AM05 gives TiVCN (P4/mmm) (+3% uniaxial strain parallel to [001]) an average DOS within approximately ±0.2 eV of the Fermi level of 0.541 states/eV per atom and an average band velocity magnitude at E$_{F}$ of 4.808 10⁵ m/s.
PBE+D3(BJ) gives InGaSSe (Cm) an atomic volume of 23 A^3/atom.
GGA-PBEsol gives Zn4S3Se (P3m1) a C33 of 140.2 GPa, a C44 of 27.79 GPa, a VRH Poisson's ratio of 0.309, a polycrystalline longitudinal sound velocity of 5.108 km s⁻¹, a transverse acoustic velocity v$_{T}$ in polycrystalline form of 2.687 km s⁻¹ and a Θ$_{D}$ (elastic) of 329.7 K.
GGA-PBE predicts that full-Heusler FeCo$_{2}$Si (under biaxial strain of -0.5% in the (001) plane) (remark: doubtful) has an average DOS within approximately ±0.2 eV of the Fermi level of 0.761 states/eV per atom and a spin polarisation in the vicinity of the Fermi level of -53.30 %.
PBE+D3(BJ) gives ordered SnS$_{1.75}$Se$_{0.25}$ (P3m1) a formation enthalpy of -0.5 eV atom⁻¹.
r2SCAN+rVV10 gives SbSI (antimony sulfoiodide) (Pnma) (remark: doubtful) a hole eff. mass (directional harmonic avg.) of 0.599 m0.
PET-OMAD-S (machine-learned potential) gives Ag3Al5 (P4/mmm) (+3% biaxial strain in the (001) plane) an atomic volume of 17 A^3/atom.
HSE06@PBE predicts that CaH$_{12}$O$_{6}$Br$_{2}$ (P321) (+0.5% uniaxial strain parallel to [0001]) has a theoretical electronic band gap of 5.5 eV.